First-principles data

Compound  Space group  Method  Energy of mixing from TiGeO4 and ZrGeO4 in the Cmmm structure [meV/atom]
ZrTiGe2O8  Immm  DFT-r2SCAN  7.311